Computed values

wurtzite gallium nitride (P6_3mc), Si–Cd complex (Si_Ga–Cd_Ga), charge +1, spin 1/2, about C1 symmetry, nucleus: Ga with 4 N at 1.93 to 1.95 Å, 1.95 Å from the atom with the most spin, the higher in isotropic coupling's size of 2 such / HSE06 / ⁶⁹Ga nuclear quadrupole coupling eQV_zz/h 14.1 MHz / quadrupolar asymmetry parameter ηQ 0.29 / Voronoi spin population of the atom -0.006 electrons / l = 0 projected spin population in the atom's PAW sphere -0.005 electrons / PAW-sphere p spin population of the atom -0.009 electrons / d-projected spin magnetization within the atom's PAW sphere 0.007 electrons